gallium zinc oxide (amorphous, 5 Ga per 1 Zn), Ga atom (with a share of the trapped electrons; neighbours O at 1.84, 1.90 and 1.96 Å; nearest metal Ga at 2.39 Å; 1.56 Å from the defect) at an O vacancy (charge 0; the missing O was bonded to 3 Ga; nearest metals Ga at 1.5 Å, Ga at 1.6 Å, Ga at 2.8 Å, Ga at 3.1 Å and Ga at 3.7 Å)
functional: r2SCAN
remark: such values missed their lab check; a learned potential made the glass
nuclear quadrupole coupling constant C_Q of ⁷¹Ga: -26.6 MHz
electric field gradient asymmetry parameter: 0.66

a-Ga2O3, Ga atom (bonded to 4 O; 3.51 Å from the defect) at an O vacancy (charge +2; the missing O was bonded to 4 Ga; nearest metals Ga at 2.0 Å, Ga at 2.1 Å, Ga at 2.5 Å, Ga at 2.7 Å and Ga at 3.1 Å)
functional: r2SCAN
remark: such values missed their lab check; a learned potential made the glass
nuclear quadrupole coupling constant C_Q of ⁷¹Ga: -15.8 MHz
electric field gradient asymmetry parameter: 0.70

indium gallium oxide (amorphous, 1 In per 2 Ga), Ga atom (bonded to 4 O; 3.61 Å from the defect) at an O vacancy (charge 0; the missing O was bonded to 2 In and 1 Ga; nearest metals In at 1.6 Å, Ga at 1.8 Å, In at 2.7 Å, Ga at 3.0 Å and Ga at 3.3 Å)
functional: LAK on r2SCAN geometries
remark: such values missed their lab check; a learned potential made the glass
nuclear quadrupole coupling constant C_Q of ⁷¹Ga: 19.7 MHz

amorphous InGaZnO_x (In/Ga/Zn molar ratio 1/4/1), Ga atom (bonded to 4 O at 1.81 to 1.89 Å) (the lower in coupling of 2 such), pristine structure from quench run 8
functional: LAK on r2SCAN geometries
remark: such values missed their lab check; a learned potential made the glass
nuclear quadrupole coupling constant C_Q of ⁷¹Ga: -22.5 MHz

amorphous Ga-Zn oxide (Ga:Zn = 2:1), Ga atom (bonded to 5 O; 3.95 Å from the defect) at interstitial H (charge +1; as a hydroxyl; nearest metals Zn at 2.4 Å, Ga at 2.4 Å, Ga at 2.5 Å, Zn at 2.6 Å and Ga at 2.7 Å)
functional: HSE06 on r2SCAN geometries
remark: such values missed their lab check; a learned potential made the glass
nuclear quadrupole coupling constant C_Q of ⁷¹Ga: 22.0 MHz

amorphous In-Ga oxide (In:Ga = 1:5), Ga atom (bonded to 5 O; 3.87 Å from the defect) at interstitial H (charge -1; as a hydroxyl; nearest metals Ga at 2.6 Å, Ga at 2.6 Å, Ga at 2.7 Å, Ga at 2.8 Å and Ga at 3.0 Å)
functional: HSE06 on r2SCAN geometries
remark: such values missed their lab check; a learned potential made the glass; metals trap two of the electrons, and in HSE06 such forms are almost never as stable as charge +1; includes a lasting rearrangement of the glass
nuclear quadrupole coupling constant C_Q of ⁷¹Ga: 29.2 MHz

amorphous Ga-Zn oxide (Ga:Zn = 1:1), Ga atom (bonded to 4 O; 3.23 Å from the defect) at interstitial H (charge -1; as a hydroxyl; nearest metals Ga at 2.5 Å, Zn at 2.6 Å, Zn at 2.8 Å, Zn at 2.8 Å and Ga at 3.1 Å)
functional: HSE06 on r2SCAN geometries
remark: such values missed their lab check; a learned potential made the glass; metals trap two of the electrons; includes a lasting rearrangement of the glass
nuclear quadrupole coupling constant C_Q of ⁷¹Ga: 16.6 MHz